Computed values

| Compound | Space group | Theory | Result |
|---|---|---|---|
| tetragonal ordered HgS0.5Se0.5 | I-42d, #122 | r2SCAN | lowest optical-branch frequency at the BZ center (negative for an imaginary mode) 14.78 cm⁻¹ |
| orthorhombic ordered Na0.5Li0.5CuS | Imm2, #44 | TASK | directionally averaged hole effective mass (harmonic mean) 0.437 m0 |